| Compound | Space group | Case | Theory | Remark | Mean distance to the nearest neighbour [Å] | Distance between the film's outermost nuclei [Å] | Shortest distance between two atoms [Å] |
|---|---|---|---|---|---|---|---|
| ZrTi4 | I4/m | (110) surface, 13.9 Å film | r2SCAN | - | 2.817 | 12.84 | 2.754 |
| Ti2MnFe | Fm-3m | (110) surface, 4.1 Å film | r2SCAN | doubtful | 2.480 | 2.409 | 2.441 |